Computed values

RbCrF6 (R-3), -1.2% biaxial strain in the (0001) plane by PBEsol => net spin moment 0.12 μB/atom